Simulation summary

1. CdCoC<sub>2</sub>O<sub>6</sub> (R-3, rhombohedral): optPBE-vdW computed maximum bandgap in the neighbourhood of the Fermi energy 0.994 eV, computed highest occupied to lowest unoccupied eigenvalue gap 0.465 eV
2. LaCe<sub>3</sub>In<sub>2</sub>Ge<sub>4</sub> (lanthanum cerium indium germanide) (Amm2, orthorhombic): r2SCAN magnetic moment 0.29 μB per atom